Calculated properties

the second transition state in the aqueous cleavage of the B-O bond of B(OH)F-OSi(OH)3 (a cluster model of borosilicate glass) by HO2⁻ (keeping its O-O bond), 3 further explicit waters, etchant at 1 mol/L, associative path; at this point: B-O breaks
functional: B3LYP-D4/C-PCM
r(B–O_leaving): 2.390 Å
imaginary frequency magnitude: 86 cm⁻¹

the second intermediate in the aqueous cleavage of the B-O bond of B(OH)F-OSi(OH)3 (a cluster model of borosilicate glass) by HF with HCl, 3 further explicit waters, etchant at 1 mol/L, its parts already together, associative path; at this point: adduct
functional: B3LYP-D4/C-PCM
r(B–O_leaving): 1.530 Å